Calculated properties

formula  space group  system  method  remark  result
Fe2ScGeC  Cmcm  -  BLYP  -  D(E) averaged from about 0.4 eV below to about 0.4 eV above EF 0.731 states/eV per atom; spin polarization near the Fermi level -34.50 %; highest spin magnetic moment among all atomic sites 0.893 μB
AuZn5Rh4Y6  Amm2  -  GGA-PBEsol  -  E_f -0.6 eV per atom
Sn2Co2Ca  I4/mmm  -  PET-OMat-S (machine-learned potential)  -  Hill-averaged shear modulus GH 28.12 GPa; Young's modulus (Voigt–Reuss–Hill average) 74.75 GPa; single-crystal elastic constant C11 109.7 GPa; single-crystal elastic constant C12 43.41 GPa; single-crystal elastic constant C13 59.01 GPa; single-crystal elastic constant C33 117.2 GPa
double perovskite TaAlSr2O6  Fm-3m  Al-site vanadium, substitution level 1/4  r²SCAN  doubtful: the run may have ended in a false, metastable or unconverged electronic or spin state  computed width of the largest electronic gap close to EF 2.115 eV; computed energy gap between occupied and unoccupied states 0.000 eV
AlB2-type HfB2  P6/mmm  Hf-site Al, with 25% aluminum  r²SCAN+SOC  -  D(E) averaged from about 0.4 eV below to about 0.4 eV above EF 0.109 states/eV per atom
Al2ZnNi3  P4/mmm  Al-site Cu, substitution level 1/8  r²SCAN  -  substitution energy 1.3 eV
Nb3Si2  P4/mbm  Bi substituting for Si, 1 in 12  HSE  -  substitution energy 3.9 eV
V3Mn3Si2  Pn-3m  -  GGA-PBEsol  doubtful  D(E) averaged from about 0.4 eV below to about 0.4 eV above EF 1.221 states/eV per atom; spin polarization near the Fermi level 17.76 %; highest spin magnetic moment among all atomic sites 1.256 μB
HfZrS2Se2  P2/m  neutral Hf vacancy (next to 2 S and 4 Se), 24-atom cell, from the pure elements  PET-OMAD-S+D3(BJ) (machine-learned potential)  -  defect formation energy 7.4 eV
Al3In4AsSb6  P1  neutral As-on-In antisite (site 3 of 4), 28-atom supercell, referenced to the pure elements  r²SCAN  -  defect formation energy 1.7 eV
(110) InRu2Ta surface  P4/mmm  slab thickness = 4.5 Å  HLE16  doubtful  E_vac − EF 4.9 eV
Cu3Au-type Ir3Nb  -  Nb-site Li, substitution level 1/8  r²SCAN  -  D(E) averaged from about 0.4 eV below to about 0.4 eV above EF 0.522 states/eV per atom
Ga2SiS  I-42d  -  GGA-PBEsol  -  single-crystal elastic constant C44 45.54 GPa; Poisson's ratio from the Hill-averaged bulk and shear moduli 0.280; vL (polycrystal) 5.524 km/s; polycrystalline shear wave velocity 3.055 km/s; Debye temperature derived from elastic moduli 363.1 K
Ge13SiC2  P1  Ge-site Sb (site 2 of 13), substitution level 1/26  PET-OMAD-S (machine-learned potential)  doubtful: the cell isn't fully relaxed  substitution energy 0.5 eV
NiMn3Y2Si4  P-4m2  -  HSE  doubtful  volume per atom 17 Å3/atom
La4GeAs2  I-42d  Sb substituting for As, 1 in 8  r²SCAN  -  lattice constant a 9.314 Å; c-axis lattice parameter 9.342 Å; mean dopant-site bond length (CN = 8) 3.315 Å; relative change in mean atomic volume 1.388 %
InAgTi  -  film, in (11-20) orientation,, about 9 Å thick, with magnesium in place of the outermost silver  r²SCAN  -  D(E) averaged from about 0.2 eV below to about 0.2 eV above EF 0.515 states/eV per atom; spin polarization near the Fermi level 20.00 %; highest spin magnetic moment among all atomic sites 1.244 μB
MgLaZnIn  F-43m  Hg substituting for Zn, 1 in 8  rMS-RPBEl  doubtful: it includes the strain energy of another functional's geometry  substitution energy -0.6 eV
Sc3CoCu2  P4/mmm  -  GGA-PBEsol  -  net magnetic moment μ 0.1 μB/atom
(001) cubic NaO3Cl surface  -  slab thickness = 9.9 Å  GGA-PBEsol  -  surface energy γ 0.1 J/m2
TiHf2N3  P21/m  N-site C (next to 5 Hf and 1 Ti), substitution level 1/12  GGA-PBEsol  doubtful: two programs disagree under PBEsol  substitution energy 1.6 eV
GeSi2  Pmna  neutral interstitial Ge, 24-atom cell, Si-rich growth conditions  TPSS  doubtful: it includes the strain energy of another functional's geometry  defect formation energy 3.3 eV
(110) full-Heusler AlMn2Ti surface  -  slab thickness = 6.2 Å  GGA-PBEsol  doubtful  D(E) averaged from about 0.2 eV below to about 0.2 eV above EF 1.133 states/eV per atom; spin polarization near the Fermi level -28.84 %; highest spin magnetic moment among all atomic sites 2.537 μB
(001) ZrKF5 surface  Immm  slab thickness = 9.1 Å  r²SCAN-L  doubtful: it includes the strain energy of another functional's geometry  surface energy γ 0.2 J/m2
AuRbTe  P63/mmc  -  PET-OMat-S (machine-learned potential)  -  E_f -0.7 eV per atom
Au5BiS4  P-1  -  PET-MAD-S 1.6 (machine-learned potential)  -  volume per atom 24 Å3/atom
(110) Cu4As surface  I4/m  slab thickness = 12.3 Å  GGA-PBEsol  -  D(E) averaged from about 0.2 eV below to about 0.2 eV above EF 0.263 states/eV per atom
(100) Pt8Co surface  I4/mmm  slab thickness = 12.4 Å  vdW-DF2  -  E_vac − EF 5.6 eV
AlB2-type ZrB2  -  Zr-site Ce, substitution level 1/8  GGA-PBEsol  -  D(E) averaged from about 0.4 eV below to about 0.4 eV above EF 0.280 states/eV per atom
Na2PbCdCl6  R3  Mg substituting for Na (site 1 of 2), 1 in 8  HSE  -  computed width of the largest electronic gap close to EF 4.368 eV; computed energy gap between occupied and unoccupied states 0.000 eV
YLiB4H16  P-42m  neutral interstitial H, 44-atom supercell, referenced to the pure elements  rev-vdW-DF2  -  defect formation energy 2.4 eV
(10-11) Ca4S3 surface  R-3m  slab thickness = 3.4 Å  HSE  -  D(E) averaged from about 0.2 eV below to about 0.2 eV above EF 0.333 states/eV per atom